Q: What does r²SCAN give for the (1 1 0) surface of IrRhCoAl3 [P4mm] (8.3-Å-thick slab)?
A: The D(E) averaged from about 0.2 eV below to about 0.2 eV above E_F is 0.361 states/eV per atom, the spin polarization near the Fermi level is -21.09 % and the largest local magnetic moment (spin contribution) is 1.193 μB.

Task: estimate the GGA-PBEsol result for the (0 1 0) surface of PtPd4Bi [C2/m] (8.5-Å-thick slab).
Answer: D(E) averaged from about 0.2 eV below to about 0.2 eV above E_F 0.968 states/eV per atom

Q: What does r²SCAN give for the (11-20) surface of AuInSb [P3m1] (6.1-Å-thick slab)?
A: The D(E) averaged from about 0.2 eV below to about 0.2 eV above E_F is 0.342 states/eV per atom.

Task: estimate the r²SCAN result for the (1 1 1) surface of YGa3 [Pm-3m] (9.7-Å-thick slab).
Answer: D(E) averaged from about 0.2 eV below to about 0.2 eV above E_F 0.395 states/eV per atom

Q: What does DFT-LDA give for the (1 0 0) surface of Co3PtNi2 [C2/m] (11.4-Å-thick slab)?
A: The D(E) averaged from about 0.2 eV below to about 0.2 eV above E_F is 1.300 states/eV per atom, the spin polarization near the Fermi level is -70.28 % and the largest local magnetic moment (spin contribution) is 1.887 μB.

Q: What does r²SCAN give for the (1 1 0) surface of Rh2Pt3 [I4/mmm] (5.8-Å-thick slab)?
A: The D(E) averaged from about 0.2 eV below to about 0.2 eV above E_F is 1.752 states/eV per atom.

Task: estimate the TM result for the (0 0 1) surface of PtPS [P2_13] (8.7-Å-thick slab).
Answer: D(E) averaged from about 0.2 eV below to about 0.2 eV above E_F 0.354 states/eV per atom

Q: What does r²SCAN give for the (1 1 0) surface of CrCo5Al4 [P4/mmm] (6.0-Å-thick slab)?
A: The D(E) averaged from about 0.2 eV below to about 0.2 eV above E_F is 0.581 states/eV per atom, the spin polarization near the Fermi level is 11.11 % and the largest local magnetic moment (spin contribution) is 2.481 μB.

Q: What does r2SCAN+SOC give for the (0 1 0) surface of Pd3Au4 [Immm] (3.9-Å-thick slab)?
A: The D(E) averaged from about 0.2 eV below to about 0.2 eV above E_F is 0.662 states/eV per atom.

Task: estimate the r²SCAN result for the (001) surface of MoPt6Ni5 [Immm] (17.1 Å film).
Answer: D(E) averaged from about 0.2 eV below to about 0.2 eV above E_F 0.896 states/eV per atom, spin polarization near the Fermi level -49.60 % and largest local magnetic moment (spin contribution) 0.889 μB

Task: estimate the vdW-DF3-opt1 result for Mo3Ru2Ni [P-6m2].
Answer: D(E) averaged from about 0.2 eV below to about 0.2 eV above E_F 0.873 states/eV per atom

Q: What does GGA-PBEsol give for TaNbSn [I4mm]?
A: The D(E) averaged from about 0.2 eV below to about 0.2 eV above E_F is 0.482 states/eV per atom and the average electron speed at the Fermi level is 4.593 10⁵ m/s.

Task: estimate the r²SCAN result for the (1 1 1) surface of Pd6BBi2 [Fm-3m] (19.3-Å-thick slab).
Answer: D(E) averaged from about 0.2 eV below to about 0.2 eV above E_F 0.501 states/eV per atom

Task: estimate the GGA-PBEsol result for the (1 1 0) surface of Sc4Ni2GaGe4 [C2/m] (7.6-Å-thick slab).
Answer: D(E) averaged from about 0.2 eV below to about 0.2 eV above E_F 0.708 states/eV per atom

Task: estimate the r2SCAN+D3(BJ) result for a nanosheet of HfTaS2Se2 [C2/m] (4-layer slab).
Answer: D(E) averaged from about 0.2 eV below to about 0.2 eV above E_F 0.387 states/eV per atom

Task: estimate the DFT-LDA result for a slab model of the (10-10) surface of CuSe2 (thickness: approx. 10 Å).
Answer: D(E) averaged from about 0.2 eV below to about 0.2 eV above E_F 0.541 states/eV per atom

Task: estimate the SOGGA result for Y3RuNi2 [P4/mmm].
Answer: D(E) averaged from about 0.2 eV below to about 0.2 eV above E_F 0.522 states/eV per atom

Q: What does r2SCAN+SOC give for the (0 1 0) surface of Ag3SeF2 [Immm] (10.3-Å-thick slab)?
A: The D(E) averaged from about 0.2 eV below to about 0.2 eV above E_F is 0.246 states/eV per atom.

Q: What does vdW-DF2 give for Y3NiIn3Sn2 [P-62m]?
A: The D(E) averaged from about 0.2 eV below to about 0.2 eV above E_F is 0.578 states/eV per atom.

Q: What does GGA-PBEsol give for the (1 0 0) surface of ScFeSi [I4/mmm] (5.8-Å-thick slab)?
A: The D(E) averaged from about 0.2 eV below to about 0.2 eV above E_F is 0.990 states/eV per atom, the spin polarization near the Fermi level is -28.73 % and the largest local magnetic moment (spin contribution) is 1.587 μB.

Task: estimate the rev-vdW-DF2 result for the (0 1 0) surface of Pd4BiAs3 [Imm2] (12.0-Å-thick slab).
Answer: D(E) averaged from about 0.2 eV below to about 0.2 eV above E_F 0.540 states/eV per atom

Q: What does GAM give for the (1 1 0) surface of PdAgZnIn [F-43m] (4.5-Å-thick slab)?
A: The D(E) averaged from about 0.2 eV below to about 0.2 eV above E_F is 0.521 states/eV per atom.

Q: What does GGA-PBEsol give for Zr5Ru4Ni [P4/mmm]?
A: The D(E) averaged from about 0.2 eV below to about 0.2 eV above E_F is 0.614 states/eV per atom, the Voigt–Reuss–Hill shear modulus is 68.76 GPa, the Hill-averaged Young's modulus is 183.6 GPa, the c11 is 320.7 GPa, the c12 is 115.1 GPa and the c13 is 135.2 GPa.

Task: estimate the r2SCAN+D3(BJ)-ATM result for the (1 1 0) surface of IrPtSi [F-43m] (11.9-Å-thick slab).
Answer: D(E) averaged from about 0.2 eV below to about 0.2 eV above E_F 0.393 states/eV per atom